Computed values

CsGeAs3O6 (R3) by r²SCAN, averaged at 300 K => mean hole effective mass m_h* 1.59 m_e
lithium barium hydride (Pm-3m) by r²SCAN, without spin-orbit coupling, averaged at 300 K => mean hole effective mass m_h* 0.42 m_e
RbSn2IBr4 (I4/mcm) by r²SCAN+rVV10, averaged at 300 K => mean hole effective mass m_h* 1.41 m_e
PbMoO4 (Cmcm) by r²SCAN, averaged at 300 K => mean hole effective mass m_h* 1.52 m_e
chalcopyrite ZnSnP2 (I-42d) by a calculation of effective masses (r²SCAN on HSE06's structure, without spin-orbit coupling) => mean hole effective mass m_h* 0.42 m_e, m*_DOS,e 0.10 m_e, effective electron mass m_n* in the direction of lowest mass 0.11 m_e, heaviest principal electron mass 0.11 m_e, energy separation to the next conduction band at the CBM 0.43 eV, hole density-of-states effective mass 1.20 m_e
AlSbO4 (Pnc2) by a calculation of effective masses (r²SCAN on HSE06's structure, without spin-orbit coupling) => mean hole effective mass m_h* 2.67 m_e, m*_DOS,e 0.34 m_e, effective electron mass m_n* in the direction of lowest mass 0.32 m_e, heaviest principal electron mass 0.36 m_e, energy separation to the next conduction band at the CBM 3.44 eV, hole density-of-states effective mass 4.76 m_e
thallium scandium indium chloride Tl2ScInCl6 (Fm-3m) by r²SCAN, averaged at 300 K => mean hole effective mass m_h* 0.686 m_e
KFeSeS (C2) by r²SCAN, averaged at 300 K => mean hole effective mass m_h* 1.26 m_e
zinc phosphorus triselenide (P-31c) by a calculation of effective masses (r²SCAN on HSE06+D3's structure, without spin-orbit coupling) => mean hole effective mass m_h* 0.70 m_e, m*_DOS,e 0.24 m_e, effective electron mass m_n* in the direction of lowest mass 0.16 m_e, heaviest principal electron mass 0.68 m_e, energy separation to the next conduction band at the CBM 0.56 eV, hole density-of-states effective mass 2.91 m_e
calcium scandate (Pnma) by r²SCAN, averaged at 300 K => mean hole effective mass m_h* 2.23 m_e
orthorhombic germanium monoselenide by r²SCAN+rVV10, averaged at 300 K => mean hole effective mass m_h* 1.03 m_e
barium hafnium tin oxide Ba8HfSn7O24 (I4/mmm) by r²SCAN, averaged at 300 K => mean hole effective mass m_h* 1.99 m_e
BeGeN2 (Pm) by a calculation of effective masses (r²SCAN on HSE06's structure, without spin-orbit coupling) => mean hole effective mass m_h* 1.07 m_e, m*_DOS,e 0.31 m_e, effective electron mass m_n* in the direction of lowest mass 0.25 m_e, heaviest principal electron mass 0.38 m_e, energy separation to the next conduction band at the CBM 0.79 eV, hole density-of-states effective mass 1.29 m_e
potassium thallium copper oxide KTlCu2O2 (Imm2) by r²SCAN, averaged at 300 K => mean hole effective mass m_h* 1.449 m_e
TlBiS2 (R3m) by r²SCAN, averaged at 300 K => mean hole effective mass m_h* 0.30 m_e
K2PtS2 (Immm) by r²SCAN+rVV10, averaged at 300 K => mean hole effective mass m_h* 1.70 m_e